DFT results

formula	symmetry	case	method	result
Ag3V	Pm-3m	-	DFT-r2SCAN	lowest q = 0 optical phonon frequency ν_opt (minus sign if imaginary) 107.6 cm-1
ZnHgMg2S4	P3m1	-	MACE-MPA-0 (machine-learned potential)	lowest q = 0 optical phonon frequency ν_opt (minus sign if imaginary) 32.22 cm-1
Al4Te3SeAt4	P1	under an applied pressure of 0.5 GPa	HSE06+D3	lowest q = 0 optical phonon frequency ν_opt (minus sign if imaginary) 22.24 cm-1
GaInMn6C2	Fm-3m	+2% [001] uniaxial strain	DFT-r2SCAN	lowest q = 0 optical phonon frequency ν_opt (minus sign if imaginary) 100.5 cm-1
TlAgI2	I4/mcm	under an applied pressure of 1 GPa	DFT-r2SCAN	lowest q = 0 optical phonon frequency ν_opt (minus sign if imaginary) 23.28 cm-1
ZnHg2MgS4	P3m1	-	DFT-r2SCAN	lowest q = 0 optical phonon frequency ν_opt (minus sign if imaginary) 19.59 cm-1; κl,avg (300 K) 1.481 W/mK; phonon thermal conductivity perpendicular to the c-axis at 300 K 1.968 W/mK; average lattice thermal conductivity of the isotopically pure crystal at 300 K 1.515 W/mK
HfSi3C4	P-4m2	at the lattice parameters of TiSi3C4	DFT-PBEsol	lowest q = 0 optical phonon frequency ν_opt (minus sign if imaginary) 109.3 cm-1
Li5PSe	P4/mmm	-	MACE-MPA-0 (machine-learned potential)	lowest q = 0 optical phonon frequency ν_opt (minus sign if imaginary) 92.82 cm-1
Ba2Sr2Zn4Si3Ge	I4mm	-	DFT-PBEsol	lowest q = 0 optical phonon frequency ν_opt (minus sign if imaginary) 66.27 cm-1
ZnAlAsS	R3m	-	DFT-PBEsol	lowest q = 0 optical phonon frequency ν_opt (minus sign if imaginary) 68.51 cm-1
ZnLaSi	I-4m2	-	MACE-MPA-0 (machine-learned potential)	lowest q = 0 optical phonon frequency ν_opt (minus sign if imaginary) 93.70 cm-1
Mo3TiSe2Te6	P3m1	+2% [1-100] uniaxial strain	r2SCAN+rVV10	lowest q = 0 optical phonon frequency ν_opt (minus sign if imaginary) 14.00 cm-1
AgTaSe3	Cmcm	-	DFT-PBEsol	lowest q = 0 optical phonon frequency ν_opt (minus sign if imaginary) 22.31 cm-1
In4SbPBi2	I-4	biaxial ε∥ = +2%, (001) plane	MACE-MPA-0 (machine-learned potential)	lowest q = 0 optical phonon frequency ν_opt (minus sign if imaginary) 35.22 cm-1
Al2InLi3S6	I-4	at the lattice parameters of Li3InAl2Se6	DFT-PBEsol	lowest q = 0 optical phonon frequency ν_opt (minus sign if imaginary) 58.24 cm-1; ⟨ε∞⟩ 4.465; mean long-wavelength refractive index 2.113; optical birefringence (extraordinary minus ordinary) 0.083
InGa3As4	Pmm2	+1% biaxial strain in the (010) plane	HISS	lowest q = 0 optical phonon frequency ν_opt (minus sign if imaginary) 66.23 cm-1
Bi2Zn2RbCs	P4mm	-	DFT-PBEsol	lowest q = 0 optical phonon frequency ν_opt (minus sign if imaginary) 32.39 cm-1
FeB2	P6/mmm	-	rVV10	lowest q = 0 optical phonon frequency ν_opt (minus sign if imaginary) 301.6 cm-1
Zn3BeTe4	P-4m2	-	DFT-PBEsol	lowest q = 0 optical phonon frequency ν_opt (minus sign if imaginary) 48.36 cm-1; ⟨ε∞⟩ 8.625; mean long-wavelength refractive index 2.937; optical birefringence (extraordinary minus ordinary) 0.001
PtWTaTi	P4mm	-	DFT-PBEsol	lowest q = 0 optical phonon frequency ν_opt (minus sign if imaginary) 110.4 cm-1
stibnite-type Bi2S3	-	uniaxially strained by -2.4% along [001], zero transverse strain	rVV10	lowest q = 0 optical phonon frequency ν_opt (minus sign if imaginary) 18.86 cm-1
α-quartz GeO2	P3_121	biaxial ε∥ = +1.5%, (0001) plane	PET-OMAD-S (machine-learned potential)	lowest q = 0 optical phonon frequency ν_opt (minus sign if imaginary) 111.6 cm-1
SnScTe	P4/nmm	under an applied pressure of 2 GPa	DFT (LDA)	lowest q = 0 optical phonon frequency ν_opt (minus sign if imaginary) 44.53 cm-1
HgSn2Pb2S5	Cm	biaxial ε∥ = +1.5%, (010) plane	DFT-PBEsol	lowest q = 0 optical phonon frequency ν_opt (minus sign if imaginary) 21.96 cm-1